the reaction SiCl(CH3)3* → SiCl(CH3)2* + CH3* on Ru(0001) by rev-vdW-DF2 (remark: not checked against measurements) -> reaction energy E$_{rxn}$, non-interacting separate adsorbates -1.07 eV